Computed values

near-interface Ga dangling bond with three N back-bonds at SiO2 on both polar faces of GaN, 0.7 Å into the GaN from interface 1, the Ga face, (0001), of GaN against SiO2, total charge 0, reaction: among the atoms of Ga-F + H2O, a step that breaks Ga-O, Ga-F and O-H and forms Ga-O, Ga-O and F-H / r²SCAN (remark: one path at one site in one model; a more direct path may be much lower; an end point may not be fully relaxed; may include a change elsewhere in the stack; the path dips below its end; only H's modes are counted, with one too many at the saddle; not checked against measurements) / change in forward barrier height due to zero-point energy, for hydrogen -0.063 eV / ΔZPE of the forward barrier for D -0.044 eV / ZPE correction to the reverse activation energy (H) -0.004 eV / ΔE_ZPE,rev (D) -0.003 eV / reaction-energy shift from zero-point motion for ¹H -0.059 eV / zero-point energy correction to the reaction energy, with deuterium -0.042 eV
the reaction Mo((CH3)3CN)2(N(CH3)2)2* → Mo((CH3)3CN)(N(CH3)2)2* + (CH3)3CN* on Mo(110) precovered with 24.0 B per nm², 1.75 nm² cell / rev-vdW-DF2 (remark: the saddle has no imaginary mode on a rigid slab; the surface itself rearranges; the search may have missed a lower arrangement of the layer; DFT didn't follow the whole path) / ΔZPE‡ (forward) -0.07 eV
near-interface Si dangling bond with two O and one Si back-bonds at SiO2 on Si(110), 1.4 Å into the amorphous SiO2 from interface 1, total charge 0, reaction: Si-Cl + H2O → Si-OH + HCl / r²SCAN (remark: one path at one site in one model; a higher saddle may be missing; only H's modes are counted, with one too many at the saddle; not checked against measurements) / change in forward barrier height due to zero-point energy, for hydrogen 0.000 eV / ΔZPE of the forward barrier for D 0.000 eV / ZPE correction to the reverse activation energy (H) 0.103 eV / ΔE_ZPE,rev (D) 0.073 eV / reaction-energy shift from zero-point motion for ¹H -0.103 eV / zero-point energy correction to the reaction energy, with deuterium -0.073 eV
an O vacancy near the interface of SiO2 on Si0.5Ge0.5(001) strained to Si, 2.0 Å into the amorphous SiO2 from interface 1, total charge +1, reaction: among the atoms of Si-H-Si, a step that breaks Si-H and forms Si-Si and O-H / r²SCAN (remark: one path at one site in one model; a more direct path may be much lower; the products have a lower arrangement; only H's modes are counted; not checked against measurements) / change in forward barrier height due to zero-point energy, for hydrogen -0.077 eV / ΔZPE of the forward barrier for D -0.054 eV / ZPE correction to the reverse activation energy (H) -0.171 eV / ΔE_ZPE,rev (D) -0.121 eV / reaction-energy shift from zero-point motion for ¹H 0.095 eV / zero-point energy correction to the reaction energy, with deuterium 0.067 eV
ordinary Si–O bond near the interface between the SiO2 film and Si0.75Ge0.25(001) strained to match Si, 0.6 Å into the Si0.75Ge0.25 from interface 1, total charge 0, reaction: Si-O + HF → Si-F + H-O / r²SCAN (remark: one path at one site in one model; only H's modes are counted, with one too many at the saddle; not checked against measurements) / change in forward barrier height due to zero-point energy, for hydrogen -0.040 eV / ΔZPE of the forward barrier for D -0.028 eV / ZPE correction to the reverse activation energy (H) -0.052 eV / ΔE_ZPE,rev (D) -0.037 eV / reaction-energy shift from zero-point motion for ¹H 0.012 eV / zero-point energy correction to the reaction energy, with deuterium 0.009 eV
oxygen vacancy near the interface between nitrided SiO2 and the polar faces of 4H-SiC, 0.6 Å into the amorphous SiO2 from interface 2, the C face, (000-1), of 4H-SiC against nitrided SiO2, total charge 0, reaction: Si-C + H2O → Si-OH + H-C / r²SCAN (remark: one path at one site in one model; an end point may not be fully relaxed; may include a change elsewhere in the stack; the path dips below its start; only H's modes are counted; not checked against measurements) / change in forward barrier height due to zero-point energy, for hydrogen -0.045 eV / ΔZPE of the forward barrier for D -0.032 eV / ZPE correction to the reverse activation energy (H) -0.024 eV / ΔE_ZPE,rev (D) -0.017 eV / reaction-energy shift from zero-point motion for ¹H -0.022 eV / zero-point energy correction to the reaction energy, with deuterium -0.016 eV
O vacancy near the interface in HfO2/SiO2/Si(110), 1.5 Å into the amorphous HfO2 from interface 2, the first interface of SiO2 with HfO2, total charge +1, reaction: H in the O vacancy → the vacancy + H on a nearby anion / r²SCAN (remark: one path at one site in one model; only H's modes are counted; not checked against measurements) / change in forward barrier height due to zero-point energy, for hydrogen -0.073 eV / ΔZPE of the forward barrier for D -0.052 eV / ZPE correction to the reverse activation energy (H) -0.143 eV / ΔE_ZPE,rev (D) -0.101 eV / reaction-energy shift from zero-point motion for ¹H 0.070 eV / zero-point energy correction to the reaction energy, with deuterium 0.049 eV
regular Hf-O bond near the Hf0.5Zr0.5O2(100) (orthorhombic)/Al2O3 (amorphous) interface, 0.0 Å into the amorphous Al2O3 from interface 1, total charge 0, reaction: among the atoms of Hf-O + H2, a step that breaks Hf-O and H-H and forms Zr-H, Al-H and O-H / r²SCAN (remark: one path at one site in one model; a more direct path may be much lower; more than one step, with one saddle converged; only H's modes are counted; not checked against measurements) / change in forward barrier height due to zero-point energy, for hydrogen 0.077 eV / ΔZPE of the forward barrier for D 0.054 eV / ZPE correction to the reverse activation energy (H) -0.052 eV / ΔE_ZPE,rev (D) -0.037 eV / reaction-energy shift from zero-point motion for ¹H 0.128 eV / zero-point energy correction to the reaction energy, with deuterium 0.091 eV
O vacancy near the interface between amorphous HfO2 and monolayer WSe2, HfO2 on top, 2.5 Å into the amorphous HfO2 from interface 1, total charge 0, reaction: the O vacancy + H2 → 2 H on its cations / r2SCAN+rVV10 (remark: one path at one site in one model; the H2 is bound to the site; the reactants have a lower arrangement; only H's modes are counted; not checked against measurements) / change in forward barrier height due to zero-point energy, for hydrogen -0.054 eV / ΔZPE of the forward barrier for D -0.039 eV / ZPE correction to the reverse activation energy (H) -0.027 eV / ΔE_ZPE,rev (D) -0.019 eV / reaction-energy shift from zero-point motion for ¹H -0.027 eV / zero-point energy correction to the reaction energy, with deuterium -0.019 eV
O vacancy in the near-interface region of crystalline monoclinic HfO2(001) on amorphous SiO2, 1.7 Å into the monoclinic HfO2 from interface 2, total charge +1, reaction: H in the O vacancy → the vacancy + H on a nearby anion / r²SCAN (remark: one path at one site in one model; only H's modes are counted; not checked against measurements) / change in forward barrier height due to zero-point energy, for hydrogen -0.049 eV / ΔZPE of the forward barrier for D -0.035 eV / ZPE correction to the reverse activation energy (H) -0.153 eV / ΔE_ZPE,rev (D) -0.108 eV / reaction-energy shift from zero-point motion for ¹H 0.103 eV / zero-point energy correction to the reaction energy, with deuterium 0.073 eV
regular Si-Si bond adjacent to the SiO2-on-relaxed-Si0.25Ge0.75(001) interface, 0.7 Å into the Si0.25Ge0.75 from interface 2, total charge 0, reaction: Si-Si + NH3 → Si-NH2 + H-Si / r²SCAN (remark: one path at one site in one model; an end point may not be fully relaxed; the path dips below its start; only H's modes are counted; not checked against measurements) / change in forward barrier height due to zero-point energy, for hydrogen -0.183 eV / ΔZPE of the forward barrier for D -0.129 eV / ZPE correction to the reverse activation energy (H) -0.057 eV / ΔE_ZPE,rev (D) -0.040 eV / reaction-energy shift from zero-point motion for ¹H -0.126 eV / zero-point energy correction to the reaction energy, with deuterium -0.089 eV
O vacancy in the vicinity of the a-SiO2/a-Al2O3 interface, 0.9 Å into the amorphous SiO2 from interface 1, total charge +1, reaction: Si-H-Si → Si-Si + H on a nearby anion / r²SCAN (remark: one path at one site in one model; only H's modes are counted; not checked against measurements) / change in forward barrier height due to zero-point energy, for hydrogen -0.091 eV / ΔZPE of the forward barrier for D -0.064 eV / ZPE correction to the reverse activation energy (H) -0.158 eV / ΔE_ZPE,rev (D) -0.112 eV / reaction-energy shift from zero-point motion for ¹H 0.067 eV / zero-point energy correction to the reaction energy, with deuterium 0.047 eV
O dangling bond backed by a single Si near the interface of amorphous SiO2 deposited on monolayer MoS2, 1.1 Å into the amorphous SiO2 from interface 2, total charge 0, reaction: O-H + H′2 → O-H′ + HH′ / r2SCAN+rVV10 (remark: one path at one site in one model; only H's modes are counted; the same calculation in HSE06 missed its lab check) / change in forward barrier height due to zero-point energy, for hydrogen -0.016 eV / ΔZPE of the forward barrier for D -0.011 eV / ZPE correction to the reverse activation energy (H) -0.010 eV / ΔE_ZPE,rev (D) -0.007 eV / reaction-energy shift from zero-point motion for ¹H -0.006 eV / zero-point energy correction to the reaction energy, with deuterium -0.004 eV
As DB with three Ga back bonds near the HfO2/(110) GaAs interface, 1.2 Å into the GaAs from interface 2, the lower (110) face of GaAs against HfO2, total charge 0, reaction: As-H → bare As + H in a nearby bond / r²SCAN (remark: one path at one site in one model; the bonds that change differ from those named; only H's modes are counted; not checked against measurements) / change in forward barrier height due to zero-point energy, for hydrogen -0.107 eV / ΔZPE of the forward barrier for D -0.075 eV / ZPE correction to the reverse activation energy (H) -0.104 eV / ΔE_ZPE,rev (D) -0.074 eV / reaction-energy shift from zero-point motion for ¹H -0.003 eV / zero-point energy correction to the reaction energy, with deuterium -0.002 eV
near-interface O vacancy in a-Al2O3/β-Ga2O3(-201), 3.1 Å into the amorphous Al2O3 from interface 1, total charge +2, reaction: H in the O vacancy + H on a nearby anion → the vacancy + H2 / r²SCAN (remark: one path at one site in one model; only H's modes are counted, with one too many at the saddle; not checked against measurements) / change in forward barrier height due to zero-point energy, for hydrogen -0.086 eV / ΔZPE of the forward barrier for D -0.061 eV / ZPE correction to the reverse activation energy (H) -0.023 eV / ΔE_ZPE,rev (D) -0.016 eV / reaction-energy shift from zero-point motion for ¹H -0.063 eV / zero-point energy correction to the reaction energy, with deuterium -0.044 eV
a Ge dangling bond (backed by two Ge and one O) near the interface of HfO2 on Ge(001), 0.4 Å into the Ge from interface 2, the lower (001) face of Ge against HfO2, total charge 0, reaction: Ge-H + H′2 → Ge-H′ + HH′ / r²SCAN (remark: one path at one site in one model; an end point may not be fully relaxed; more than one step, with one saddle converged; the path dips below its start; only H's modes are counted; not checked against measurements) / change in forward barrier height due to zero-point energy, for hydrogen -0.042 eV / ΔZPE of the forward barrier for D -0.030 eV / ZPE correction to the reverse activation energy (H) -0.043 eV / ΔE_ZPE,rev (D) -0.030 eV / reaction-energy shift from zero-point motion for ¹H 0.001 eV / zero-point energy correction to the reaction energy, with deuterium 0.000 eV